With r2SCAN, we obtain for a neutral Sb vacancy in SrCuSb [P63/mmc] (24-atom cell, from the pure elements) an E<sub>f</sub> of 3.98 eV. With r2SCAN, we obtain for a neutral Ti vacancy (next to 3 C and 3 N) in Ti<sub>4</sub>C<sub>3</sub>N [R-3m, rhombohedral] (pure-element reservoirs, 32-atom supercell) (remark: doubtful: it includes the strain energy of another functional's geometry) an E<sub>f</sub> of 6.99 eV. Calculations on the neutral O self-interstitial in Li<sub>2</sub>TaNbO<sub>6</sub> [R3, rhombohedral] (pure-element reservoirs, 40-atom supercell) with PBE yield an E<sub>f</sub> of 1.76 eV. Calculations on neutral O at an interstitial site in TaB [Fm-3m, cubic] (Ta-rich environment, 32 atoms per supercell) with SevenNet-0 (machine-learned potential) yield an E<sub>f</sub> of -0.90 eV. With r2SCAN, we obtain for a neutral Si vacancy (4-fold site) in GeSi5N8 [R-3m] (28-atom cell, from the pure elements) (remark: doubtful: it includes the strain energy of another functional's geometry) an E<sub>f</sub> of 10.30 eV. With LAK, we obtain for a neutral Mg vacancy (site 3 of 3) in Mg<sub>5</sub>ZnO<sub>6</sub> [Cmmm, orthorhombic] (pure-element reservoirs, 24-atom supercell) (remark: doubtful: it includes the strain energy of another functional's geometry) an E<sub>f</sub> of 8.15 eV. Calculations on neutral Hf on the Zr site (site 1 of 2) in ordered Hf<sub>0.25</sub>Zr<sub>0.75</sub>O<sub>2</sub> [I-42m, tetragonal] (pure-element reservoirs, 24-atom supercell) with MS2 (remark: doubtful: it includes the strain energy of another functional's geometry) yield an E<sub>f</sub> of -0.12 eV. Calculations on a neutral Sc-on-Ga antisite (site 3 of 3) in ScGa3O6 [R3] (40-atom cell, from the pure elements) with TPSS (remark: doubtful: it includes the strain energy of another functional's geometry) yield an E<sub>f</sub> of -4.10 eV. Calculations on a neutral Ti vacancy (site 2 of 2) in ZrTi3Si8 [Amm2] (36-atom cell, from the pure elements) with MS2 (remark: doubtful: it includes the strain energy of another functional's geometry) yield an E<sub>f</sub> of 2.99 eV. With SevenNet-l3i5 (machine-learned potential), we obtain for a neutral Ge vacancy in a sheet of GeSe<sub>2</sub> (Ge-rich environment, 36 atoms per supercell) an E<sub>f</sub> of 2.77 eV. With optB88-vdW, we obtain for a neutral N interstitial in YB6 [Pm-3m] (28-atom cell, Y-rich) (remark: doubtful: it includes the strain energy of another functional's geometry) an E<sub>f</sub> of 0.65 eV. With PET-OMat-S (machine-learned potential), we obtain for neutral Sb on the As site (site 2 of 2) in In<sub>5</sub>PAs<sub>2</sub>Sb<sub>2</sub> [Cm, monoclinic] (pure-element reservoirs, 30-atom supercell) an E<sub>f</sub> of 0.31 eV. Calculations on neutral Sb on the Al site (next to 2 P and 2 Sb) in ordered AlP<sub>0.75</sub>Sb<sub>0.25</sub> [Amm2, orthorhombic] (pure-element reservoirs, 32-atom supercell) with revPBE+D3(BJ) (remark: doubtful: it includes the strain energy of another functional's geometry) yield an E<sub>f</sub> of 2.49 eV. Calculations on a neutral As-on-Al antisite in Ga2AlAs2P [I-4m2] (30-atom cell, from the pure elements) with PBEsol (remark: doubtful: it includes the strain energy of another functional's geometry) yield an E<sub>f</sub> of 2.26 eV. Calculations on a neutral Ta vacancy in Hf<sub>2</sub>TaC<sub>3</sub> [I4/mmm, tetragonal] (pure-element reservoirs, 30-atom supercell) with PBE yield an E<sub>f</sub> of 6.45 eV. With PBEsol, we obtain for a neutral Al vacancy (3-fold site) in Al<sub>2</sub>Se<sub>3</sub> [R3, rhombohedral] (Al-rich environment, 30 atoms per supercell) (remark: doubtful: the cell, or its vacuum, may be too small for this result) an E<sub>f</sub> of 1.96 eV.